Formula  Space group  Theory  Remark  Enthalpy of mixing ΔH_mix from the P3m1 end members GaB₂NAs₂ and GaAl₂NAs₂ [meV per atom]
Ga2Al3BN2As4  Cm  r²SCAN  doubtful: the cell and its end members may not have kept one structure  70.99